DFT results

Compound & Symmetry & System & Method & Result \\
\hline
NaMo$_2$S$_4$ & C2/m, No. 12 & - & PBEsol & magnetization M 0.00 Bohr magnetons per atom \\
Li$_2$PtH$_2$ & Immm, No. 71 & - & r2SCAN & formation enthalpy -0.55 eV per atom \\
K$_3$NaH$_4$ & R$\bar{3}$m, No. 166 & - & r2SCAN+rVV10 & cell volume per atom 19.9 A^3/atom \\
BaSrNH & R-3m & - & r2SCAN+rVV10 & formation enthalpy -0.77 eV per atom \\
Nb$_6$CdSb & Pm$\bar{3}$, No. 200 & - & r2SCAN & formation enthalpy -0.08 eV per atom \\
LaGaWO6 & P312 & - & r2SCAN & volumetric mass density 6.81 g/cm3; E$_{compound}$ − E$_{competing}$ phases 62 meV atom⁻¹; crystal binding energy relative to isolated atoms 6.24 eV per atom \\
Li2Ge3SiTe5 & P3m1 & - & r2SCAN+rVV10 & magnetization M 0.00 Bohr magnetons per atom \\
BaAl$_2$Ge$_2$ & I4/mmm, No. 139 & - & r2SCAN & width of the hyperbolic energy window 0.00 eV; C* 5; L* 74; a* value -2; CIE b* -5; smallest principal value of ħω_p 1.86 eV \\
HfSeS & P3m1, No. 156 & carriers: holes & a thermal average over PBEsol's bands (fitted to HSE06's, with spin-orbit coupling) & HSE06 hole conductivity mass m*$_{cond}$ 0.340 m_0 \\
TlLu$_2$CuTe$_4$ & R3m, No. 160 & - & r2SCAN+rVV10 & volumetric mass density 7.84 g/cm3; E$_{compound}$ − E$_{competing}$ phases 25 meV atom⁻¹; crystal binding energy relative to isolated atoms 4.26 eV per atom \\
NaAlTe$_2$ & I4/mcm, No. 140 & - & PBE & volumetric mass density 4.27 g/cm3; E$_{compound}$ − E$_{competing}$ phases 11 meV atom⁻¹; crystal binding energy relative to isolated atoms 3.01 eV per atom \\
BaAg2O4 & I41/a & - & r2SCAN & high-frequency dielectric constant 7.00; lowest optical phonon frequency at Γ 102 cm^-1; highest Γ-point phonon frequency including LO–TO splitting 635 cm^-1 \\
RhIr$_3$B & P3m1, No. 156 & - & r2SCAN & square root of the Fermi-surface average of v_F² 5.40 10⁵ m/s \\
Na$_3$LuF$_6$ & P$\bar{1}$, No. 2 & - & r2SCAN, of the electrons alone, at long wavelengths & refractive index 1.428; optical anisotropy Δn 0.020 \\
PbHgO$_3$ & R$\bar{3}$c, No. 167 & - & PBEsol & calculated band gap E$_g$ 0.00 eV \\
Cs$_2$GeI$_4$ & Fmm2, No. 42 & - & r2SCAN+rVV10 & dn_avg/dP 271.31 10⁻³ per GPa; maximum stress-optic coefficient 365.45 per TPa; maximum acousto-optic figure of merit M$_2$ for longitudinal waves 4290.3 10⁻¹⁵ s³/kg; max. Brillouin FOM (n⁷p²/ρv) 53371.5 10⁻⁹ m² s/kg \\